{"formula": "Ca7SnN6", "sg": "Ibam", "xc": "DFT-r2SCAN", "average Ca vibrational frequency ω_av [cm⁻¹]": 209, "average Sn vibrational frequency ω_av [cm⁻¹]": 190, "average N vibrational frequency ω_av [cm⁻¹]": 386}
{"formula": "Pr1 Zn2", "sg": "Imma", "xc": "DFT-r2SCAN", "average Pr vibrational frequency ω_av [cm⁻¹]": 88, "average Zn vibrational frequency ω_av [cm⁻¹]": 125}
{"formula": "InMo3Se3", "sg": "P63/m", "xc": "DFT-r2SCAN", "average phonon wavenumber [cm⁻¹]": 160, "Debye temperature Θ_D based on the mean phonon frequency ⟨ω⟩ [K]": 307, "width of the widest forbidden frequency range between phonon bands [cm⁻¹]": 0, "ZPVE [meV atom⁻¹]": 29.7, "constant-volume specific heat capacity at 298 K [J/g·K]": 0.257}
{"formula": "La2 Mn1 O6 V1", "sg": "P2₁/c", "xc": "r2SCAN+U", "average La vibrational frequency ω_av [cm⁻¹]": 123, "average Mn vibrational frequency ω_av [cm⁻¹]": 216, "average V vibrational frequency ω_av [cm⁻¹]": 305, "average O vibrational frequency ω_av [cm⁻¹]": 365}
{"formula": "C₈H₁₆N₂O₈S₂", "sg": "P1̄", "xc": "r2SCAN+rVV10", "average C vibrational frequency ω_av [cm⁻¹]": 901, "average H vibrational frequency ω_av [cm⁻¹]": 1648, "average O vibrational frequency ω_av [cm⁻¹]": 497, "average N vibrational frequency ω_av [cm⁻¹]": 741, "average S vibrational frequency ω_av [cm⁻¹]": 220}
{"formula": "Mg1 Nb1 O6 Ta1", "sg": "P2₁2₁2", "xc": "DFT-r2SCAN", "average Mg vibrational frequency ω_av [cm⁻¹]": 303, "average Ta vibrational frequency ω_av [cm⁻¹]": 179, "average Nb vibrational frequency ω_av [cm⁻¹]": 257, "average O vibrational frequency ω_av [cm⁻¹]": 465}
{"formula": "H2 Li1 O3 P1", "sg": "Pna2₁", "xc": "DFT-r2SCAN", "average Li vibrational frequency ω_av [cm⁻¹]": 412, "average H vibrational frequency ω_av [cm⁻¹]": 1514, "average P vibrational frequency ω_av [cm⁻¹]": 571, "average O vibrational frequency ω_av [cm⁻¹]": 484}
{"formula": "H1 I1 Li2 O1", "sg": "Pnma", "xc": "DFT-r2SCAN", "average Li vibrational frequency ω_av [cm⁻¹]": 367, "average O vibrational frequency ω_av [cm⁻¹]": 373, "average H vibrational frequency ω_av [cm⁻¹]": 1626, "average I vibrational frequency ω_av [cm⁻¹]": 58}
{"formula": "CaAlH5", "sg": "P21/c", "xc": "DFT-r2SCAN", "average Ca vibrational frequency ω_av [cm⁻¹]": 173, "average Al vibrational frequency ω_av [cm⁻¹]": 302, "average H vibrational frequency ω_av [cm⁻¹]": 1056}
{"formula": "Al1 Cu2 Fe1 O4", "sg": "P3̄m1", "xc": "r2SCAN+U", "average Cu vibrational frequency ω_av [cm⁻¹]": 165, "average Fe vibrational frequency ω_av [cm⁻¹]": 255, "average Al vibrational frequency ω_av [cm⁻¹]": 397, "average O vibrational frequency ω_av [cm⁻¹]": 493}
{"formula": "Co1 Mn3 O8", "sg": "P6₃mc", "xc": "r2SCAN+U", "average Co vibrational frequency ω_av [cm⁻¹]": 334, "average Mn vibrational frequency ω_av [cm⁻¹]": 339, "average O vibrational frequency ω_av [cm⁻¹]": 499}
{"formula": "Mg1 O6 Te1 Zn2", "sg": "C2/c", "xc": "DFT-r2SCAN", "average Mg vibrational frequency ω_av [cm⁻¹]": 332, "average Zn vibrational frequency ω_av [cm⁻¹]": 190, "average Te vibrational frequency ω_av [cm⁻¹]": 261, "average O vibrational frequency ω_av [cm⁻¹]": 474}
{"formula": "sulvanite-type Cu₃TaTe₄", "xc": "r2SCAN+rVV10", "average Cu vibrational frequency ω_av [cm⁻¹]": 138, "average Ta vibrational frequency ω_av [cm⁻¹]": 146, "average Te vibrational frequency ω_av [cm⁻¹]": 124}
{"formula": "Bi2 I1 Lu1 O4", "sg": "P4/mmm", "xc": "DFT-r2SCAN", "average Lu vibrational frequency ω_av [cm⁻¹]": 115, "average Bi vibrational frequency ω_av [cm⁻¹]": 114, "average O vibrational frequency ω_av [cm⁻¹]": 385, "average I vibrational frequency ω_av [cm⁻¹]": 74}
{"formula": "MgTeO4", "sg": "Cmmm", "xc": "DFT-r2SCAN", "average Mg vibrational frequency ω_av [cm⁻¹]": 329, "average Te vibrational frequency ω_av [cm⁻¹]": 253, "average O vibrational frequency ω_av [cm⁻¹]": 480}
{"formula": "Ag1 In1 Mn2 Te4", "sg": "I4̄2m", "xc": "r2SCAN+rVV10", "average Ag vibrational frequency ω_av [cm⁻¹]": 79, "average Mn vibrational frequency ω_av [cm⁻¹]": 156, "average In vibrational frequency ω_av [cm⁻¹]": 116, "average Te vibrational frequency ω_av [cm⁻¹]": 105}
{"formula": "Fe3 O16 P2", "sg": "C2/m", "xc": "r2SCAN+U", "average phonon wavenumber [cm⁻¹]": 427, "Debye temperature Θ_D based on the mean phonon frequency ⟨ω⟩ [K]": 819, "width of the widest forbidden frequency range between phonon bands [cm⁻¹]": 236, "ZPVE [meV atom⁻¹]": 79.4, "constant-volume specific heat capacity at 298 K [J/g·K]": 0.771}
{"formula": "As2 Rb2 Si1", "sg": "Ibam", "xc": "r2SCAN+rVV10", "average Rb vibrational frequency ω_av [cm⁻¹]": 72, "average Si vibrational frequency ω_av [cm⁻¹]": 328, "average As vibrational frequency ω_av [cm⁻¹]": 140}
{"formula": "Al1 C2 Nb3", "sg": "P6₃/mmc", "xc": "DFT-r2SCAN", "average Nb vibrational frequency ω_av [cm⁻¹]": 216, "average Al vibrational frequency ω_av [cm⁻¹]": 243, "average C vibrational frequency ω_av [cm⁻¹]": 599}
{"formula": "Ag2 Cu1 S4 Ta1", "sg": "Pmn2₁", "xc": "DFT-r2SCAN", "average Ag vibrational frequency ω_av [cm⁻¹]": 67, "average Cu vibrational frequency ω_av [cm⁻¹]": 111, "average Ta vibrational frequency ω_av [cm⁻¹]": 139, "average S vibrational frequency ω_av [cm⁻¹]": 260}
{"formula": "C₈H₅KO₄", "sg": "Pca2₁", "xc": "r2SCAN+rVV10", "average K vibrational frequency ω_av [cm⁻¹]": 124, "average H vibrational frequency ω_av [cm⁻¹]": 1648, "average C vibrational frequency ω_av [cm⁻¹]": 890, "average O vibrational frequency ω_av [cm⁻¹]": 490}
{"formula": "C4 N1 Zr5", "sg": "R3̄m", "xc": "DFT-r2SCAN", "average Zr vibrational frequency ω_av [cm⁻¹]": 213, "average C vibrational frequency ω_av [cm⁻¹]": 542, "average N vibrational frequency ω_av [cm⁻¹]": 432}
{"formula": "C₂H₁₄CuF₈N₂O₄V₂", "sg": "P1̄", "xc": "r2SCAN+U+rVV10", "average N vibrational frequency ω_av [cm⁻¹]": 737, "average H vibrational frequency ω_av [cm⁻¹]": 1744, "average Cu vibrational frequency ω_av [cm⁻¹]": 205, "average V vibrational frequency ω_av [cm⁻¹]": 354, "average C vibrational frequency ω_av [cm⁻¹]": 820, "average O vibrational frequency ω_av [cm⁻¹]": 435}
{"formula": "Hf1 O6 Sc1 Ta1", "sg": "P4₂nm", "xc": "DFT-r2SCAN", "average Sc vibrational frequency ω_av [cm⁻¹]": 277, "average Hf vibrational frequency ω_av [cm⁻¹]": 152, "average Ta vibrational frequency ω_av [cm⁻¹]": 172, "average O vibrational frequency ω_av [cm⁻¹]": 447}